Simulation summary

formula & case & theory & remark & thermodynamic threshold energy at 0 K [eV] \\
\hline
electron-induced loss of a singly charged fluorine cation from gas-phase TiF$_4$(NH$_3$) leaving neutral TiF$_3$(NH$_3$) and 2 free electrons & - & PBE0-D3(BJ)//ωB97X-D3(BJ) & not checked against measurements & 22.77 \\
electron ionization of gaseous MoF with loss of a neutral fluorine atom to leave Mo⁺ + 2e⁻ & - & CCSD(T)//ωB97X-D3(BJ) & not checked against measurements & 11.85 \\
gas-phase dissociative ionization e⁻ + GaH3(NHMe2) → GaH2(NHMe2) + H⁺ + 2 e⁻ & - & PBE0-D3(BJ)//ωB97X-D3(BJ) & not checked against measurements & 17.05 \\
F atom loss on electron ionization of gaseous CF$_3$CHFCF$_3$ leaving a rearranged CF$_3$CHCF$_3$⁺ cation and 2 free electrons & parent molecule: 1,1,1,2,3,3,3-heptafluoropropane & r2SCAN-D4//ωB97X-D3(BJ) & - & 13.85 \\
gas-phase dissociative electron attachment e⁻ + As(vinyl)2 → As(vinyl)⁻ + C2H3 & - & B2GP-PLYP-D3(BJ)//ωB97X-D3(BJ) & not checked against measurements & 2.03 \\
gas-phase dissociative ionization e⁻ + TiCpMe3 → TiCpMe2⁺ + CH3 + 2 e⁻ & - & r2SCAN-D4//ωB97X-D3(BJ) & not checked against measurements & 8.83 \\
gas-phase ion-pair formation e⁻ + 4-CF3C6H4NH2 → C7H5F3N⁺ (SMILES [NH]c1ccc(C(F)(F)F)cc1) + H⁻ + e⁻ & parent molecule: 4-(trifluoromethyl)aniline & ωB97M-V//ωB97X-D3(BJ) & not checked against measurements & 11.64 \\
dissociative electron attachment to gas-phase InClBr$_2$ yielding InBr$_2$⁻ + Cl & - & CCSD(T)//ωB97X-D3(BJ) & not checked against measurements & 0.28 \\